Computed values

Calculations on the gas-phase dissociative ionization e⁻ + PhEt → Ph + C2H5⁺ + 2 e⁻ (parent molecule: ethylbenzene) with PBE0-D3(BJ)//ωB97X-D3(BJ) yield a thermochemical onset at 0 K of 12.36 eV.

With r²SCAN with semicore states, we obtain for an O atom (bonded to 1 Ga and 3 Zn at 1.97 to 2.11 Å) in amorphous In-Ga-Zn-O (In:Ga:Zn = 4:2:3) (defect-free, quenched sample 5) (remark: such values missed their lab check; a learned potential made the glass) a ¹⁷O quadrupolar coupling constant C_Q of 4.34 MHz.